DFT results

| Compound | Symmetry | Case | Method | Result |
|---|---|---|---|---|
| AgInSn2 | P4/mmm | - | TM | density of states within about 0.2 eV of the Fermi level 0.404 states/eV per atom; mean Fermi velocity 9.629 10⁵ m/s |
| Sc3AlO | Pmmm | same cell size and shape as Sc3InO | DFT-PBEsol | electron-phonon coupling constant λ 0.297; electrons' mean free path at 300 K 5.692 nm |
| Lu3ScN2O3 | Cm | - | SevenNet-l3i5 (machine-learned potential) | formation energy -2.68 eV/atom |
| Ca2SnSe3 | P-3m1 | - | DFT-r2SCAN | electron effective mass 0.27 m_e |